Simulation summary

## PtAu2Zn in P4mm
mBEEF results
density of states within about 0.4 eV of the Fermi level: 0.301 states/eV per atom

## B1 NbC, Cu_Nb, 1 in 16
LDA (VWN) results
density of states within about 0.4 eV of the Fermi level: 0.413 states/eV per atom

## Al5Mo in R-3c, rhombohedral, Bi incorporated on the Al sublattice (next to 10 Al and 2 Mo), 2.5% Bi substitution
r2SCAN meta-GGA results
density of states within about 0.4 eV of the Fermi level: 0.294 states/eV per atom

## KBa₃Ru₂O₉ in P3̄m1, C_O (5-fold site), 1 in 18
r2SCAN meta-GGA results
remark: not the ground state
density of states within about 0.4 eV of the Fermi level: 0.264 states/eV per atom
spin polarisation near the Fermi level: 92.68 %
net spin moment of the cell: 8 μB
largest spin moment on one atom: 1.370 μB

## Sn₅Ge₂Si₅ in P3m1, Ge_Sn⁰ (site 4 of 5), 36-atom cell
HSE06 hybrid DFT results
density of states within about 0.4 eV of the Fermi level: 0.032 states/eV per atom

## Sn4AsSeS2 in P2/m
HSEsol results
density of states within about 0.4 eV of the Fermi level: 0.307 states/eV per atom

## BaRhPdBi₂ in P1̄
r2SCAN+SOC results
density of states within about 0.4 eV of the Fermi level: 0.585 states/eV per atom

## Fe₂NiZnN in P4/mmm
v2-sregTM results
density of states within about 0.4 eV of the Fermi level: 0.646 states/eV per atom
spin polarisation near the Fermi level: -41.96 %
largest spin moment on one atom: 2.267 μB

## Ag₅Al in P4/mmm, Va_Ag⁰ (site 3 of 3), 24-atom cell
DFT (PBEsol) results
density of states within about 0.4 eV of the Fermi level: 0.298 states/eV per atom

## Sr2PbGe2 in Cmmm
MVS results
density of states within about 0.4 eV of the Fermi level: 0.311 states/eV per atom

## Au4Ag7Sb in C2/m, neutral N interstitial, 36-atom cell
DFT (PBEsol) results
density of states within about 0.4 eV of the Fermi level: 0.270 states/eV per atom

## MnNi₂ in I4₁/amd
DFT (PBEsol) results
density of states within about 0.4 eV of the Fermi level: 0.988 states/eV per atom
spin polarisation near the Fermi level: 30.42 %
largest spin moment on one atom: 3.088 μB

## IrIn₃ in Pnma
vdW-DF3-opt1 results
density of states within about 0.4 eV of the Fermi level: 0.395 states/eV per atom

## Cr3Si in Pm-3n, In substituting for Si, 1 in 8
HLE17 results
density of states within about 0.4 eV of the Fermi level: 0.808 states/eV per atom

## Si₇C in Cm, P_C (site 2 of 2), 1 in 4
DFT (PBEsol) results
remark: doubtful: it relaxed to a cell whose proportions differ from the given one's by over 8%
density of states within about 0.4 eV of the Fermi level: 0.115 states/eV per atom

## IrPdSi in F4̄3m, Hᵢ⁰, 48-atom cell
MS-PBEl results
density of states within about 0.4 eV of the Fermi level: 0.324 states/eV per atom

## Pt4PdNi3Ge8 in Cm, Cu substituting for Ni (site 3 of 3), 1 in 6
HSE06 hybrid DFT results
density of states within about 0.4 eV of the Fermi level: 0.232 states/eV per atom

## In₂Al₂N₃Sb in Pm, C_N (site 3 of 6), 1 in 12
r2SCAN meta-GGA results
density of states within about 0.4 eV of the Fermi level: 0.082 states/eV per atom

## Ca₃IrNi₆B₂ in C2/m, Ga_B, 1 in 6
r2SCAN meta-GGA results
density of states within about 0.4 eV of the Fermi level: 0.546 states/eV per atom

## Sc5Se4 in I4/m, neutral Sc vacancy (5-fold site), 27-atom cell
DFT (PBEsol) results
density of states within about 0.4 eV of the Fermi level: 0.803 states/eV per atom

## B20 NiSi in P213
r2SCAN meta-GGA results
density of states within about 0.4 eV of the Fermi level: 0.328 states/eV per atom

## Ti₂MnRh₂AuAlGa in I2₁2₁2₁
HSE06 hybrid DFT results
density of states within about 0.4 eV of the Fermi level: 0.266 states/eV per atom
energy of mixing from Ti2MnRh2AuGa2 and Ti2MnRh2AuAl2 in the P-4m2 structure: -0.728 meV/atom

## Li₂Ta₃N₅ in C2/m, Nb_Ta (site 2 of 3), 16.7% Nb
DFT-LDA results
density of states within about 0.4 eV of the Fermi level: 0.162 states/eV per atom

## Ag₅ZnSb in P4/mmm, Ni_Zn, 1 in 4
optB86b-vdW results
density of states within about 0.4 eV of the Fermi level: 0.417 states/eV per atom